First-principles data

ordered Zn0.6Hg0.4Te in R3m, #160 / PBEsol+D3(BJ) / heat of formation: -0.20 eV per atom
Hf4PtCo in P4/mmm, #123 / MACE-MPA-0 (machine-learned potential) / heat of formation: -0.50 eV per atom
ordered CaZnSi0.5Ge0.5 in P-6m2, #187 / MS0 / heat of formation: -0.45 eV per atom
ScIrPtSn in I-4m2, #119 / rev-vdW-DF2 / heat of formation: -0.66 eV per atom